When Sr-deficient perovskite SrHfO3 with 1 Sr-site vacancy and 2 Sr-site Nd per 8 f.u. (unstressed, most stable arrangement identified, Pm space group, pseudo-cubic notation with a ≤ b ≤ c) is calculated with PBEsol on r2SCAN+rVV10 geometries (remark: not checked against measurements), the average BEC of Hf along a is 5.51 e, the average Z*_bb(Hf) is 5.64 e, the Born effective charge along c averaged over all Hf ions is 5.71 e, the average BEC of O along a is -2.69 e, the average Z*_bb(O) is -2.71 e and the Born effective charge along c averaged over all O ions is -2.76 e. When a coherent, periodic (111) multilayer of perovskite-phase CaTiO3 and CaHfO3 (stress-free P21/c phase, 3/1 cation-plane repeat, referred to the pseudocubic cell with a ≤ b ≤ c) is calculated with PBEsol on r2SCAN+rVV10 geometries (remark: not checked against measurements), the average BEC of Hf along a is 6.37 e, the average Z*_bb(Hf) is 6.38 e, the Born effective charge along c averaged over all Hf ions is 6.38 e, the average BEC of O along a is -3.00 e, the average Z*_bb(O) is -3.00 e and the Born effective charge along c averaged over all O ions is -3.00 e.